r2SCAN+rVV10 gives tetragonal CsEuBi in P4/nmm a Eu atomic magnetic moment μ(Eu) of 6.94 Bohr magnetons and a Bi atomic magnetic moment μ(Bi) of -0.07 Bohr magnetons.
r2SCAN gives Ca2Pd5SnGe2 in P4/mbm an interband imaginary permittivity ε″ at 0.5 eV of 81, an interband imaginary permittivity ε″ at 0.75 eV of 61, an interband imaginary permittivity ε″ at 1 eV of 34, an interband imaginary permittivity ε″ at 1.25 eV of 25, an interband imaginary permittivity ε″ at 1.5 eV of 16 and an interband imaginary permittivity ε″ at 2 eV of 12.